We ran a mean-field microkinetic model on optB88-vdW//rev-vdW-DF2 (worse than guessing on published processes) on Ir-on-Ir(111) thermal ALD with a CpIr(CH2=CHCH=CH2) half-cycle followed by the NH₃ half-cycle (doses: 10 Pa for 2 s then 100 Pa for 10 s, with 5 s purges) (remark: this model missed its lab check; the model has no sink for the precursor's carbon, so any that stays limits growth; no growth of Ir, with solid C favoured; that may be false, as this functional puts deposition too far uphill) and found that its net areal density of Ir atoms added per cycle at 100 °C is 0.00 atoms/nm², its net areal density of Ir atoms added per cycle at 200 °C is 0.00 atoms/nm², its net areal density of Ir atoms added per cycle at 300 °C is 0.00 atoms/nm² and its net areal density of Ir atoms added per cycle at 400 °C is 0.015 atoms/nm².
We ran rev-vdW-DF2//r2SCAN+rVV10 on the reaction Al(HCOO)* + HCOOH(g) → Al(HCOO)2* + H* (on O) at a top Al atom (originally bonded to 3 O) on bare (0001) face of alpha-phase Al₂O₃ (cell area 1.37 nm²) (remark: not checked against measurements) and found that its ligand-uptake reaction energy is -3.23 eV.
When the product complex of the gas-phase ligand exchange HfF4 + AlCl3 → HfClF3 + AlCl2F (singlet) is calculated with ωB97X-D3(BJ), the ΔS(298 K, 1 bar) relative to separated reactants is -151.2 J/(mol K), the r(F–Al) for the extra bond linking the two reactants is 1.78 Å, the Mayer bond order of the additional F–Al bond between the two reactants is 0.66 and the total Hirshfeld charge of the reactant 1 fragment is 0.03 e.
We ran HSE06+D3(BJ)//r2SCAN+rVV10 on Ta_6 cluster on an h-BN monolayer (no chemical reaction with the support) (remark: the same calculation in r2SCAN+rVV10 missed its lab check) and found that its energy of the heaped or upright form less the flat-lying form is -1.86 eV.
We ran r2SCAN+rVV10 with HSE06 band edges on the Hᵢ defect in 2H-MoS₂ (remark: a charge may not be stable; such peaks were too low in GaN; not checked against measurements) and found that its PL peak position for radiative hole capture by the 0 charge state is 0.45 eV.
We ran ωB97X-D3(BJ) on the transition state of the gas-phase oxidative addition Ir(Me-amd)(CO)2 + NH3 → IrH(Me-amd)(NH2)(CO)2 (singlet path; Me-amd: N,N'-dimethylacetamidinate) and found that its r(N–H) for the bond being broken is 1.45 Å, its N-H Mayer bond order (breaking bond) is 0.32, its r_Ir–N (forming bond) is 2.08 Å, its Mayer bond order (MBO) of the Ir–N bond being formed is 0.68, its r_Ir–H (forming bond) is 1.64 Å and its Mayer bond order (MBO) of the Ir–H bond being formed is 0.65.
When free-standing monolayer 1H-MoS₂ with a 21.8°, S-S-bonded 5-7 tilt boundary and one adsorbed Pt atom (at its adsorption site) is calculated with r2SCAN+rVV10, the Bader charge of Pt is -0.04 e, the Hirshfeld atomic spin moment, Pt is 0.00 μ_B, the total spin magnetic moment is 0 μ_B, the shortest Pt-S distance is 2.27 Å and the shortest Pt-Mo distance is 2.65 Å.
When gaseous HfCl (name: hafnium monochloride) is calculated with binary-encounter-Bethe (BEB) theory on Hartree-Fock orbitals with an ωB97M-V threshold (remark: not checked against measurements; its ionization threshold is unsure; Hartree-Fock's electronic state may differ from DFT's), the Maxwellian electron-impact ionization rate coefficient at Te = 2 eV is 1.3e-15 m³/s, the Maxwellian electron-impact ionization rate coefficient at Te = 3 eV is 6.1e-15 m³/s, the Maxwellian electron-impact ionization rate coefficient at Te = 5 eV is 2.5e-14 m³/s and the Maxwellian electron-impact ionization rate coefficient at Te = 10 eV is 9.1e-14 m³/s.